First-principles data

| Compound | Space group | System | Functional | Remark | Result |
|---|---|---|---|---|---|
| copper aluminate spinel | - | iridium atom occupying an aluminum lattice site (Ir$_\text{Al}$), 6.25% Ir | r²SCAN | doubtful: the cells may differ in a second way, such as a distortion that only some of them made, so their differences needn't come from the stated change | density of states N(E) averaged over approximately E$_{F}$ ± 0.4 eV 0.347 states/eV per atom |
| Se$_{8}$TaW$_{3}$ | Pmm2 | neutral vacant selenium site (Va$_\text{Se}$) (site 3 of 4), 24-atom cell, from the pure elements | rev-vdW-DF2 | - | defect formation enthalpy ΔH$_{f}$ 2.8 eV |
| ordered K$_{0.5}$Na$_{0.5}$TaO$_{3}$ | Amm2 | tungsten atom occupying a tantalum lattice site (W$_\text{Ta}$), 1 in 6 | r²SCAN | - | calculated widest DOS gap near the Fermi level E$_{F}$ 2.167 eV; calculated E$_{LUMO}$ − E$_{HOMO}$ 0.000 eV |
| ordered Mg$_{0.75}$Zn$_{0.25}$La | P4/mmm | - | HSE | - | density of states N(E) averaged over approximately E$_{F}$ ± 0.4 eV 0.820 states/eV per atom |
| CoHf$_{2}$N$_{2}$ | Fmmm | - | PET-OMat-S (machine-learned potential) | - | average volume per atom 12 Å3/atom |
| Zr3Rh2PdAl3 | P-62m | (10-10) surface, 12.3 Å film | GGA-PBEsol | - | E$_{surf}$ 2.2 J/m2 |
| AuNiSn$_{4}$ | P4/mmm | - | PBEsol+DMFT | - | calculated electronic band gap 0.0 eV |
| iron monoboride | Cmcm | lithium atom occupying an iron lattice site (Li$_\text{Fe}$), 1 in 12 | HSE | - | density of states N(E) averaged over approximately E$_{F}$ ± 0.4 eV 0.243 states/eV per atom; spin polarization P close to the Fermi level -4.29 %; net spin magnetisation per cell 27.96 Bohr magnetons; maximum spin magnetic moment on a single atom 2.890 Bohr magnetons |
| Co$_{6}$Ga$_{5}$Hf (010) surface | Cmmm | 12.2 Å film | GGA-PBEsol | - | maximum spin magnetic moment on a single atom 0.000 Bohr magnetons |
| F$_{6}$NaPdTl$_{2}$ (100) surface | I4/mmm | 5.9 Å film | HSE | - | workfunction 5.7 eV |
| BiCa (110) surface | P4/mmm | 5.2 Å film | WC | - | density of states N(E) averaged over approximately E$_{F}$ ± 0.2 eV 1.149 states/eV per atom |
| kesterite-type CZGS | - | tin atom occupying a zinc lattice site (Sn$_\text{Zn}$), 1 in 5 | LDA | doubtful: it includes the strain energy of another functional's geometry | substitution energy E$_{sub}$ 2.2 eV |
| AuCrPd$_{3}$ (001) surface | C2/c | 6.8 Å film | GGA-PBEsol | not the ground state | E$_{surf}$ 1.6 J/m2 |
| Sc5SiSe4 | I4/m | - | HSE | - | average volume per atom 20 Å3/atom |
| ordered Mo$_{0.5}$W$_{0.5}$O$_{2}$F$_{2}$ | C2/m | - | SG4 | doubtful: it includes the strain energy of another functional's geometry | ΔH$_{mix}$ relative to WO$_{2}$F$_{2}$ (Cmcm) and MoO$_{2}$F$_{2}$ (Cmcm) 6.302 meV per atom |
| Ag$_{3}$Al$_{6}$Zn$_{2}$ | R$\bar{3}$m | gallium atom occupying an aluminum lattice site (Ga$_\text{Al}$) (next to 9 Al and 3 Zn), 1 in 24 | GGA-PBEsol | - | density of states N(E) averaged over approximately E$_{F}$ ± 0.4 eV 0.334 states/eV per atom |